First-principles data

compound; space group; theory; result
tetragonal Bi2 Cu1 O4; I4/mmm, No. 139; r2SCAN+U; ΔEf -1.12 eV per atom
monoclinic Ca1 H1 K3 O8 P2; C2/m, No. 12; r²SCAN; "avg. Bader charge (K) 0.87 e; avg. Bader charge (Ca) 1.65 e; avg. Bader charge (H) 0.64 e; avg. Bader charge (P) 3.86 e; avg. Bader charge (O) -1.58 e"
tetragonal Sr3 Y1 Zn4; P4/mmm, No. 123; r²SCAN; "smallest zinc–zinc separation d_min 2.99 angstrom; first-neighbor distance r(Y–Zn) 3.07 angstrom; first-neighbor distance r(Sr–Zn) 3.32 angstrom"
orthorhombic N3 Sr3 W1; Cmcm, No. 63; r²SCAN; "worst-axis ρ0λ 74.2 ×10⁻¹⁶ Ω m²; degree of transport spin polarisation 10 %"
cubic La3 Pd3 Te4; I-43d, No. 220; r2SCAN+rVV10; "reflectance at a wavelength of 450 nm 38 %; reflectance at a wavelength of 550 nm 43 %; reflectance at a wavelength of 633 nm 46 %; reflectance at a wavelength of 650 nm 44 %"
triclinic Ag2 In3 Mg4; P-1, No. 2; r²SCAN; "elastic modulus c44 15.2 GPa; elastic modulus c55 14.0 GPa; elastic modulus c66 16.1 GPa; elastic modulus c14 -2.6 GPa; elastic modulus c15 0.1 GPa; elastic modulus c16 -0.6 GPa"
orthorhombic Cu1 Gd4 Li1 O8; Cmmm, No. 65; HSE; calculated electronic band gap 1.94 eV
trigonal Ba1 F6 Hg1 Li1; P312, No. 149; r²SCAN; "worst-axis ρ0λ 166 ×10⁻¹⁶ Ω m²; degree of transport spin polarisation -100 %"
monoclinic Ba2 Cu1 O6 W1; C2/m, No. 12; r²SCAN; CBM effective mass 18.00 m₀
monoclinic Ga1 Ir1 Y2; P21/m, No. 11; r²SCAN; elastic modulus c46 3.8 GPa
Cs2SbAs; Imm2; r2SCAN+rVV10; "calculated direct gap Eg^dir 0.31 eV; calculated band gap including spin-orbit coupling 0.07 eV"
monoclinic Li3 S6 Sm1 Tb2; C2/m, No. 12; r²SCAN; E(VB) − E(VB−1) 0.10 eV